First-principles data

crystal  symmetry  functional  elastic Debye temperature [K]
MgInSiN₃  Cc, monoclinic  PET-MAD-S 1.6 (machine-learned potential)  619.3